| Compound | Space group | Method | Theoretical density [g/cm3] | Mean distance to the closest neighbouring atom [angstrom] | Lattice parameter a [angstrom] | Lattice constant b [angstrom] | Cell length c [angstrom] | Average B-site bond length (4 nearest neighbors) [angstrom] |
|---|---|---|---|---|---|---|---|---|
| ordered In1.5Al0.5BSb3 | C222 | r2SCAN | 5.586 | 2.504 | 5.991 | 17.97 | 6.204 | 2.372 |